Ge(100)-(2×1), with one H on each dimer atom, etch step (*Ge)2(*GeH)GeH + NF2(g) → (*Ge)2(*GeH)Ge• + NHF2(g) (NF2• taking H), 1.28 nm² cell
functional: r2SCAN+rVV10
remark: not checked against measurements
adsorption energy before reaction (negative if bound): -0.16 eV
reaction energy (from the separated reactants to the separated products): -0.08 eV
reaction energy (from the separated reactants to the adsorbed products, before desorption): -0.36 eV
desorption energy of the gaseous product: 0.28 eV

α-cristobalite SiO$_2$(101) slab with 4.9 single Si–OH groups per square nanometer of surface, reaction O-Al(iBu)2* + NH3 → O-Al(iBu)(NH2)* + isobutane (co-reactant's ligand exchange; following O-H* + Al(iBu)3 → O-Al(iBu)2* + isobutane; the grafted Al is bonded to one O and one OH of the surface), A$_{cell}$ = 1.63 nm²
functional: rev-vdW-DF2//r2SCAN+rVV10
remark: not checked against measurements; includes a rearrangement of the surface
adsorption energy before reaction (negative if bound): -1.08 eV

(111) face of silicon capped with hydrogen atoms, reaction CH3(g) + H* → CH4(g) (abstraction by a radical) at a surface Si atom, in-plane supercell area 1.15 nm²
functional: RPBE//r2SCAN+rVV10
remark: not checked against measurements
adsorption energy before reaction (negative if bound): 0.03 eV
reaction energy (from the separated reactants to the separated products): -1.31 eV
reaction energy (from the separated reactants to the adsorbed products, before desorption): -1.26 eV
desorption energy of the gaseous product: -0.05 eV

F-terminated α-Al$_2$O$_3$(0001) (10.2 F/nm²), ligand transfer F* + BCl3 → Cl* + BFCl2, which hands Cl to a top Al atom (originally bonded to 2 O and 2 F; already with 1 Cl in place of as many F), 1.37 nm² slab cell
functional: HSE06-D3(BJ)//r2SCAN+rVV10
remark: not checked against measurements; the starting surface has a lower form
adsorption energy before reaction (negative if bound): -0.52 eV
reaction energy (from the separated reactants to the separated products): 0.50 eV
reaction energy (from the separated reactants to the adsorbed products, before desorption): 0.15 eV
desorption energy of the gaseous product: 0.35 eV

β-Si3N4(0001) with 6.0 NH2 and 6.0 NH per nm², reaction N-H* + Zr(OMe)4 → N-Zr(OMe)3* + MeOH (first ligand exchange), 1.50 nm² cell
functional: HSE06-D3(BJ)//r2SCAN+rVV10 with a ωB97M-V cluster correction
remark: not checked against measurements
adsorption energy before reaction (negative if bound): -1.23 eV
reaction energy (from the separated reactants to the separated products): 0.12 eV
reaction energy (from the separated reactants to the adsorbed products, before desorption): -0.79 eV
desorption energy of the gaseous product: 0.91 eV